formula & symmetry & case & functional & calculated band gap [eV] \\
\hline
wurtzite-stannite MgCu$_2$SiSe$_4$ & - & +0.5% [010] uniaxial strain & HSE06 & 2.14 \\
Sc$_6$Ru$_3$Rh$_2$ & Immm, no. 71 & - & HSE06 & 0.00 \\
CdHg3STe3 & Amm2 & +1% biaxial strain in the (001) plane & r2SCAN & 0.00 \\
InGa$_7$Se$_5$S$_3$ & P3m1, no. 156 & under 4.5 GPa & LDA & 0.76 \\
SrZrO$_3$ & Cmcm, no. 63 & under 2.5 GPa & r2SCAN & 4.12 \\
La$_4$SiO$_8$ & C2/m, no. 12 & - & r2SCAN & 3.22 \\
AsS$_2$ & C2/m, no. 12 & - & HSE06+D3(BJ) & 1.40 \\
Fe$_4$PtPd & F$\bar{4}$3m, no. 216 & spin-parallel state & mBEEF & 0.00 \\